At the vdW-DF2 level, YCu2AlGa (space group I4mm, no. 107) (at 5 GPa) shows a density of electronic states g(E) within roughly 0.2 eV on either side of the Fermi level of 0.532 states/eV per atom. At the DFT-LDA level, LiZrRhSn (space group F-43m) shows a formation enthalpy of -0.83 eV per atom.